DFT results

Q: What does rev-vdW-DF2 give for Ir(acac)(CO)2 adsorbed on Ir(111) precovered with 3.7 NH per nm² (1.61 nm² cell, acac: acetylacetonate) (remark: this method missed its lab check on clean surfaces; the layer has a lower arrangement that the search missed; the search may have missed a lower arrangement of the layer)?
A: The weakening of adsorption relative to the clean surface (positive if weaker) is 0.36 eV.

Task: estimate the r2SCAN+rVV10//rev-vdW-DF2 result for HCHO adsorbed on Ru(0001) precovered with 1.3 dmpd per nm² (1.59 nm² cell, dmpd: 2,4-dimethylpentadienyl) (remark: the same calculation in rev-vdW-DF2 missed its lab check on clean surfaces; the clean surface's cell may differ in width).
Answer: weakening of adsorption relative to the clean surface (positive if weaker) -0.07 eV